In4Ga4P2Sb5As (Fmm2)
functional: DFT (PBE)
ΔE$_{mix}$ vs. Pmm2 In$_2$Ga$_2$PAs$_3$ and Pmm2 In$_2$Ga$_2$PSb$_3$: 6.971 meV atom⁻¹